ωB97M-V/SMD//B3LYP-D4 run on hydrolysis of the Si-H bond of SiH(GeH3)F-H (SiGe cluster model) in water, 3 further explicit waters, in pure water, associative path (remark: this method missed its lab check; the change with temperature is unreliable) finished: Gibbs energy barrier at 80 °C (largest rise from the reactants or any minimum reached first) = 84.4 kJ/mol, log10 of the Eyring rate per bond in s⁻¹ (80 °C, in pure water) = 0.4, Gibbs energy barrier at 160 °C (largest rise from the reactants or any minimum reached first) = 96.5 kJ/mol, log10 of the Eyring rate per bond in s⁻¹ (160 °C, in pure water) = 1.3
G0W0 from r2SCAN + r2SCAN+rVV10 relaxation energies run on cubic GaSb, P_i (remark: an unsure finite-size correction; not converged with the cell's size; a lower state may be missing; spin-orbit coupling matters here, and is left out; a charge may not be stable; not checked against measurements) finished: transition level above valence band (+1/0) = 0.49 eV, transition level above valence band (0/-1) = 0.50 eV
r2SCAN on r2SCAN+rVV10 geometries run on gaseous trimethoxy(phenyl)silane (SiPh(OMe)3), C atom (bonded to H and 2 C; C-C 1.39 Å; the higher in binding energy of 2 such), isolated molecule finished: Bader charge of C (ground state) = -0.01 e, Bader charge of C (with the core hole, counting its charge) = -1.23 e
r²SCAN run on AsGa (F-43m, No. 216), cleavage on the (110) plane, cut between atomic planes 2.00 Å apart, with Ga and As outermost on both sides (remark: not checked against measurements) finished: relaxed work of separation (both faces together, in the 1×1 cell) = 1.431 J/m², rigid work of separation (both faces together, unrelaxed) = 2.50 J/m², peak traction (in rigid separation) = 16.5 GPa, opening at the peak traction = 0.6 Å, rigid work of separation per broken bond = 1.77 eV
r²SCAN run on Ga diffusion along the Σ9 (221)[1-10] symmetric tilt grain boundary in fcc Au (remark: this method missed its lab check) finished: activation energy including any defect formation (along [1-10]) = 0.51 eV, activation energy including any defect formation (along [11-4]) = 0.76 eV, activation energy in the easiest direction minus the bulk's = -0.12 eV, activation energy in the easiest direction minus the bulk's, plus the segregation energy = -0.46 eV
HSE06 run on Hf2NiP (P21/m), r2SCAN structure, axes b < a < c finished: product ρλ of resistivity and mean free path (constant mean free path, from the conductivity's mean over directions) = 21.9 ×10⁻¹⁶ Ω m²
r2SCAN+rVV10 run on OH on P's site in free-standing monolayer phosphorene (remark: not checked against measurements) finished: formation energy when neutral (from O2 gas, H2 gas and black P) = -1.58 eV, formation energy when neutral (with P from the monolayer itself and the rest from the elements) = -1.49 eV
r2SCAN+rVV10 run on polar orthorhombic (Pca21) ZrO2 with Gd on 6.25% of the cation sites and compensating vacancies on 1.56% of the O sites, (001) film at +3% biaxial strain, one quasi-random Zr30Gd2O63 cell, uniform polarization reversal with oxygen crossing the cation planes, through Pbcm (remark: not checked against measurements) finished: switching barrier = 154.3 meV per formula unit, energy of the reversed state relative to the start, with the dopants left in place = 13.2 meV per formula unit, spontaneous polarization (half the charge switched along c) = 72.2 μC/cm²
r2SCAN+rVV10 run on isolated Sn adatom on the bare GaN(10-10) surface, unreacted with the surface (remark: this method missed its lab check) finished: binding energy against the free atom (positive if bound) = 2.84 eV
transition-state theory on optB88-vdW//r2SCAN+rVV10 run on model SiOCH: methylated a-SiO2, 2.8 Si-CH3 nm⁻², 1.4 OH nm⁻², bis(cyclopentadienyl)cobalt adsorbed on a full inhibitor layer of acetic acid (bound by AcOH + OH* → C2H3O2* + H2O; 0.7 per nm²), 1.45 nm² cell, gas at 10 Pa (remark: not checked against measurements; one patch of a glass that a learned potential made; the slab may have a lower form; with estimated vibrations) finished: log10 of the equilibrium fractional coverage by the intact molecule, ignoring reactions (250 °C) = -5.8
optB88-vdW//r2SCAN+rVV10 run on a-Al2O3 with an OH site density of 7.2 sites/nm², reaction [C6H5S]* + MoO2Cl2 → Cl* + [C6H5S]MoO2Cl at a full inhibitor layer of benzenethiol (bound by PhSH + OH* → C6H5S* + H2O; 2.7 per nm²), 1.11 nm² cell (remark: not checked against measurements; one patch of a glass that a learned potential made; the slab has a lower form) finished: reaction energy (from the separated reactants to the adsorbed products) = -1.49 eV, reaction energy (from the separated reactants to the separated products) = -0.07 eV
B2GP-PLYP-D3(BJ)//ωB97X-D3(BJ) run on the gas-phase dissociative electron attachment e⁻ + Ru(acac) → Ru + acac⁻, acac: acetylacetonato (remark: not checked against measurements; a ground state's spin is unsure; an atom's spin-orbit lowering may be too small) finished: thermochemical threshold energy at 0 K = 0.57 eV
HISS run on zinc blende GeSi, Pt_Si, an ordered alloy, net spin 2 μB at charge 0 and 1 μB at charge -1 (remark: the same atoms are lower as another defect; the spin is unsure; a lower electronic state was found; such values missed their lab check) finished: emission width at 0 K (electron capture at charge 0) = 0.10 eV, emission width at 0 K (hole capture at charge -1) = 0.11 eV
ωB97M-V/C-PCM//B3LYP-D4 run on Ge-Sn bond breaking by HF(aq) in GeSn modeled as a GeF3-SnH3 cluster, 3 further explicit waters, etchant at 1 mol/L, associative path (remark: this method missed its lab check) finished: Gibbs energy barrier at 25 °C (largest rise from the reactants or any minimum reached first) = 189.2 kJ/mol, log10 of the Eyring rate per bond in s⁻¹ (25 °C, 1 mol/L of etchant) = -20.3
HSE06 on r2SCAN+rVV10 geometries run on antipolar orthorhombic Pbca HfO2 with a zirconium cation fraction of 75%, stress-free, one quasi-random Zr24Hf8O64 cell (remark: not checked against measurements) finished: highest filled level relative to the polar Pca21 phase's (aligned at the anions) = -0.12 eV, lowest empty level relative to the polar Pca21 phase's (aligned at the anions) = -0.18 eV
HSE06 run on B2Co3Zr (P6/mmm, No. 191) (remark: not checked against measurements; the lattice has imaginary phonons at 295 K in one or more functionals; this method has a lower state, which isn't used) finished: ballistic conductance per area (across the (0001) plane) = 0.907 ×10¹⁵ S/m², ballistic conductance per area (across the (10-10) plane) = 0.320 ×10¹⁵ S/m², ballistic conductance per area (across the (11-20) plane) = 0.318 ×10¹⁵ S/m², ballistic conductance per area (across the (10-11) plane) = 0.782 ×10¹⁵ S/m², ballistic conductance per area (mean over all planes) = 0.581 ×10¹⁵ S/m²